Computed values

r2SCAN run on TaBeB in Pnma finished: G-modulus = 189.7 GPa, Young's modulus (Y) = 450 GPa